Q: What does HSE06 on r2SCAN geometries give for an O atom (bonded to 2 Ga and 2 Zn; 2.47 Å from the defect) (the lower in coupling of 2 such) at an O vacancy with one H 2.5 Å away (charge -1; as H on metal; the missing O was bonded to 2 Ga and 2 Zn; the metals nearest to the vacant site are Zn at 1.6 Å, Ga at 2.1 Å, Ga at 2.2 Å, Zn at 2.4 Å and Ga at 3.6 Å) in gallium zinc oxide (amorphous, 2 Ga per 1 Zn) (remark: such values missed their lab check; a learned potential made the glass; metals trap two of the electrons)?
A: The electric quadrupole coupling constant C_Q of the O-17 nucleus is -3.25 MHz.

Task: estimate the HSE06 on r2SCAN geometries result for an O atom (bonded to 2 In and 1 Zn at 1.86 to 2.13 Å) in amorphous 10:1:1 indium-gallium-zinc oxide (no defects, quench #7) (remark: such values missed their lab check; a learned potential made the glass).
Answer: electric quadrupole coupling constant C_Q of the O-17 nucleus 3.67 MHz

Q: What does LAK on r2SCAN geometries give for an O atom (bonded to 2 Ga and 1 Zn; 2.94 Å from the defect) at an O vacancy (charge +2; the missing O was bonded to 1 Ga and 3 Zn; nearest metals Zn at 2.0 Å, Zn at 2.1 Å, Zn at 2.1 Å, Ga at 2.5 Å and Zn at 3.2 Å) in amorphous In-Ga-Zn oxide (In:Ga:Zn = 1:3:6) (remark: such values missed their lab check; a learned potential made the glass)?
A: The electric quadrupole coupling constant C_Q of the O-17 nucleus is 6.22 MHz.

Q: What does HSE06 on r2SCAN geometries give for an O atom (bonded to 1 Ga and 2 Zn at 1.81 to 1.96 Å) in gallium zinc oxide (amorphous, 1 Ga per 2 Zn) (no defects, quench #3) (remark: such values missed their lab check; a learned potential made the glass)?
A: The electric quadrupole coupling constant C_Q of the O-17 nucleus is 4.54 MHz.

Q: What does HSE06 on r2SCAN geometries give for an O atom (bonded to 2 In and 2 Zn; 3.32 Å from the defect) at an O vacancy (charge +2; the missing O was bonded to 3 In and 1 Ga; nearest metals In at 2.0 Å, In at 2.2 Å, Ga at 2.4 Å, In at 2.8 Å and Zn at 3.6 Å) in amorphous InGaZnO4 with a low mass density of 4.75 g cm⁻³ (remark: such values missed their lab check; a learned potential made the glass; includes a lasting rearrangement of the glass)?
A: The electric quadrupole coupling constant C_Q of the O-17 nucleus is -1.58 MHz.

Task: estimate the LAK on r2SCAN geometries result for an O atom (bonded to 2 Ga and 1 Zn; to 1 Ga and 2 Zn without the defect; 1.91 Å from the defect) at an O vacancy (charge +2; the missing O was bonded to 3 Ga; nearest metals Ga at 1.8 Å, Ga at 2.2 Å, Ga at 2.5 Å, Zn at 2.9 Å and Zn at 3.8 Å) in gallium zinc oxide (amorphous, 1 Ga per 1 Zn) (remark: such values missed their lab check; a learned potential made the glass; includes a lasting rearrangement of the glass).
Answer: electric quadrupole coupling constant C_Q of the O-17 nucleus 4.26 MHz

Q: What does DFT (r2SCAN) give for an O atom (bonded to 3 Ga; 3.42 Å from the defect) at an O vacancy (charge +2; the missing O was bonded to 3 Ga; nearest metals Ga at 2.1 Å, Ga at 2.6 Å, Ga at 2.7 Å, Ga at 2.9 Å and Ga at 3.8 Å) in gallium zinc oxide (amorphous, 5 Ga per 1 Zn) (remark: such values missed their lab check; a learned potential made the glass; includes a lasting rearrangement of the glass)?
A: The electric quadrupole coupling constant C_Q of the O-17 nucleus is 6.84 MHz and the electric field gradient asymmetry parameter is 0.25.

Task: estimate the DFT (r2SCAN) result for an O atom (neighbours Ga at 1.83 Å (which has 4 O), In at 2.08 Å (5 O), In at 2.23 Å (6 O); 2.41 Å from the defect) at an O vacancy holding one H (charge -1; as H on metal; the missing O was bonded to 2 In and 2 Ga; nearest metals Ga at 1.7 Å, Ga at 1.9 Å, In at 2.9 Å, In at 3.4 Å and In at 3.4 Å) in amorphous 3:2:1 indium-gallium-zinc oxide (remark: such values missed their lab check; a learned potential made the glass; it may ionize in a larger cell; metals trap two of the electrons, and in HSE06 such forms are almost never as stable as charge +1; includes a lasting rearrangement of the glass).
Answer: electric quadrupole coupling constant C_Q of the O-17 nucleus 5.59 MHz and electric field gradient asymmetry parameter 0.33

Task: estimate the DFT (r2SCAN) result for an O atom (bonded to 2 In and 2 Zn; 3.68 Å from the defect) at interstitial H (charge +1; as a hydroxyl; nearest metals Zn at 2.5 Å, Zn at 2.5 Å, In at 2.7 Å, In at 2.7 Å and In at 2.8 Å) in indium zinc oxide (amorphous, 5 In per 1 Zn) (remark: such values missed their lab check; a learned potential made the glass).
Answer: electric quadrupole coupling constant C_Q of the O-17 nucleus 1.11 MHz and electric field gradient asymmetry parameter 0.08

Q: What does DFT (r2SCAN) give for an O atom (bonded to 4 In; 3.19 Å from the defect) at interstitial H (charge -1; as H on metal; nearest metals In at 1.8 Å, In at 3.1 Å, In at 3.4 Å, In at 3.5 Å and In at 3.5 Å) in amorphous In-Ga-Zn oxide (In:Ga:Zn = 4:1:1) (remark: such values missed their lab check; a learned potential made the glass; usually not the lowest form at this charge; the sign means little, as η is near 1)?
A: The electric quadrupole coupling constant C_Q of the O-17 nucleus is -2.68 MHz and the electric field gradient asymmetry parameter is 0.98.

Q: What does HSE06 on r2SCAN geometries give for an O atom (bonded to 2 Ga and 1 Zn; 1.99 Å from the defect) at interstitial H (charge -1; as a hydroxyl; nearest metals Zn at 2.3 Å, Zn at 2.4 Å, Ga at 2.5 Å, Ga at 2.6 Å and Zn at 2.7 Å) in amorphous 2:3:1 indium-gallium-zinc oxide (remark: such values missed their lab check; a learned potential made the glass; metals trap two of the electrons, and in HSE06 such forms are almost never as stable as charge +1)?
A: The electric quadrupole coupling constant C_Q of the O-17 nucleus is 5.79 MHz.

Q: What does LAK on r2SCAN geometries give for an O atom (bonded to 3 In and 1 Zn; 3.24 Å from the defect) at an O vacancy with one H 3.2 Å away (charge -1; as H on metal; the missing O was bonded to 1 In, 1 Ga and 1 Zn; the metals nearest to the vacant site are In at 1.7 Å, In at 2.0 Å, In at 2.3 Å, Zn at 2.3 Å and Zn at 3.7 Å) in amorphous 5:1:6 indium-gallium-zinc oxide (remark: such values missed their lab check; a learned potential made the glass; the structure isn't a minimum in HSE06; metals trap two of the electrons, and in HSE06 such forms are almost never as stable as charge +1)?
A: The electric quadrupole coupling constant C_Q of the O-17 nucleus is -2.18 MHz.

Task: estimate the HSE06 on r2SCAN geometries result for an O atom (bonded to 4 In; 3.44 Å from the defect) at interstitial H (charge -1; as a hydroxyl; nearest metals In at 2.6 Å, In at 2.7 Å, In at 2.8 Å, In at 2.8 Å and In at 2.9 Å) in In2O3 (amorphous) (remark: such values missed their lab check; a learned potential made the glass; metals trap two of the electrons, and in HSE06 such forms are almost never as stable as charge +1; includes a lasting rearrangement of the glass).
Answer: electric quadrupole coupling constant C_Q of the O-17 nucleus -3.61 MHz

Task: estimate the DFT (r2SCAN) result for an O atom (bonded to 4 Zn; 3.90 Å from the defect) at interstitial H (charge +1; as a hydroxyl; nearest metals Zn at 2.4 Å, Zn at 2.4 Å, Zn at 2.6 Å, Zn at 2.6 Å and In at 2.7 Å) in amorphous In-Zn oxide (In:Zn = 1:5) (remark: such values missed their lab check; a learned potential made the glass).
Answer: electric quadrupole coupling constant C_Q of the O-17 nucleus -1.08 MHz and electric field gradient asymmetry parameter 0.69

Task: estimate the HSE06 on r2SCAN geometries result for an O atom (bonded to 1 In and 2 Ga; 3.66 Å from the defect) at an O vacancy holding one H (charge +1; as H on metal; the missing O was bonded to 3 Ga; nearest metals Ga at 1.9 Å, Ga at 2.2 Å, Ga at 2.5 Å, Ga at 3.4 Å and Ga at 3.4 Å) in indium gallium oxide (amorphous, 1 In per 5 Ga) (remark: such values missed their lab check; a learned potential made the glass; includes a lasting rearrangement of the glass).
Answer: electric quadrupole coupling constant C_Q of the O-17 nucleus 5.97 MHz

Q: What does HSE06 on r2SCAN geometries give for an O atom (bonded to 1 In and 3 Zn; 3.51 Å from the defect) at two interstitial H from a split H2 (charge 0; as one H on metal and a hydroxyl; the metals nearest to either H are Zn at 1.6 Å, Zn at 2.3 Å, Zn at 2.4 Å, Zn at 2.4 Å and Zn at 2.6 Å) in amorphous In-Zn oxide (In:Zn = 1:3) (remark: such values missed their lab check; a learned potential made the glass)?
A: The electric quadrupole coupling constant C_Q of the O-17 nucleus is -2.31 MHz.

Q: What does HSE06 on r2SCAN geometries give for an O atom (bonded to 4 In at 2.11 to 2.47 Å) in amorphous 2:1:3 indium-gallium-zinc oxide (no defects, quench #6) (remark: such values missed their lab check; a learned potential made the glass; the sign means little, as η is near 1)?
A: The electric quadrupole coupling constant C_Q of the O-17 nucleus is 1.69 MHz.

Q: What does DFT (r2SCAN) give for an O atom (neighbours Ga at 1.88 Å (which has 5 O), Ga at 2.08 Å (5 O), In at 2.17 Å (5 O), In at 2.34 Å (5 O); 1.56 Å from the defect) at an O vacancy (charge +2; the missing O was bonded to 2 In and 1 Ga; nearest metals Ga at 2.0 Å, In at 2.1 Å, In at 2.5 Å, In at 3.0 Å and In at 3.2 Å) in indium gallium oxide (amorphous, 1 In per 2 Ga) (remark: such values missed their lab check; a learned potential made the glass)?
A: The electric quadrupole coupling constant C_Q of the O-17 nucleus is 1.65 MHz and the electric field gradient asymmetry parameter is 0.10.

Task: estimate the HSE06 on r2SCAN geometries result for an O atom (bonded to 1 In and 3 Zn at 1.96 to 2.09 Å) in amorphous 1:1:4 indium-gallium-zinc oxide (no defects, quench #6) (remark: such values missed their lab check; a learned potential made the glass).
Answer: electric quadrupole coupling constant C_Q of the O-17 nucleus -2.97 MHz

Task: estimate the DFT (r2SCAN) result for an O atom (bonded to 4 In; 3.21 Å from the defect) at an O vacancy holding one H (charge +1; as H on metal; the missing O was bonded to 2 In and 1 Zn; nearest metals Zn at 1.8 Å, In at 2.1 Å, In at 2.6 Å, In at 3.7 Å and Zn at 3.8 Å) in indium zinc oxide (amorphous, 2 In per 1 Zn) (remark: such values missed their lab check; a learned potential made the glass; includes a lasting rearrangement of the glass).
Answer: electric quadrupole coupling constant C_Q of the O-17 nucleus -2.71 MHz and electric field gradient asymmetry parameter 0.33

Q: What does HSE06 on r2SCAN geometries give for an O atom (bonded to 3 In and 1 Ga; 3.95 Å from the defect) at interstitial H (charge -1; as a hydroxyl; nearest metals Ga at 2.5 Å, In at 2.6 Å, In at 2.7 Å, Ga at 2.8 Å and In at 3.5 Å) in indium gallium oxide (amorphous, 2 In per 1 Ga) (remark: such values missed their lab check; a learned potential made the glass; it may ionize in a larger cell; metals trap two of the electrons, and in HSE06 such forms are almost never as stable as charge +1)?
A: The electric quadrupole coupling constant C_Q of the O-17 nucleus is 2.38 MHz.

Task: estimate the DFT (r2SCAN) result for an O atom (bonded to 1 In, 1 Ga and 1 Zn; 2.36 Å from the defect) at interstitial H (charge -1; as a hydroxyl; nearest metals Ga at 2.5 Å, In at 2.6 Å, In at 2.7 Å, Zn at 2.8 Å and In at 2.8 Å) in amorphous 3:1:1 indium-gallium-zinc oxide (remark: such values missed their lab check; a learned potential made the glass; it may ionize in a larger cell; metals trap two of the electrons, and in HSE06 such forms are almost never as stable as charge +1).
Answer: electric quadrupole coupling constant C_Q of the O-17 nucleus 5.38 MHz and electric field gradient asymmetry parameter 0.52

Q: What does HSE06 on r2SCAN geometries give for an O atom (bonded to 4 In; 3.53 Å from the defect) at an O vacancy holding two H (charge +2; as one H on metal and a hydroxyl; the missing O was bonded to 3 In and 1 Ga; nearest metals Ga at 2.0 Å, In at 2.1 Å, In at 2.2 Å, In at 2.4 Å and In at 3.6 Å) in indium gallium oxide (amorphous, 3 In per 1 Ga) (remark: such values missed their lab check; a learned potential made the glass)?
A: The electric quadrupole coupling constant C_Q of the O-17 nucleus is -1.76 MHz.

Q: What does HSE06 on r2SCAN geometries give for an O atom (of a hydroxyl; neighbours Ga at 1.87 Å (which has 4 O), Ga at 1.98 Å (5 O); H at 0.967 Å; 0.97 Å from the defect) at interstitial H (charge +1; as a hydroxyl; nearest metals Ga at 2.4 Å, Ga at 2.4 Å, Ga at 2.8 Å, Ga at 3.0 Å and Ga at 3.3 Å) in Ga2O3 (amorphous) (remark: such values missed their lab check; a learned potential made the glass)?
A: The electric quadrupole coupling constant C_Q of the O-17 nucleus is 7.45 MHz and the electric field gradient asymmetry parameter is 0.71.